Calculated properties

Crystal  Space group  System  Method  Result
GaZnLa3Se7  P63  point defect La_Ga  r2SCAN+rVV10 with HSE06 band edges  free-to-bound emission linewidth at 300 K (hole capture in charge state -2) 0.37 eV
tin(II) monofluorophosphate (SnPO3F)  P21/c  point defect Pr_Sn  r2SCAN+rVV10 with HSE06 band edges  free-to-bound emission linewidth at 300 K (hole capture in charge state 0) 0.68 eV